Crystal, Space group, Case, Theory, Strain-induced change in total energy [meV atom⁻¹], Mean biaxial stress (tension positive) [GPa]
AlLaO3, Imma, "biaxial ε_∥ = +2.4%, (001) plane", GGA-PBEsol, 15.04, 9.186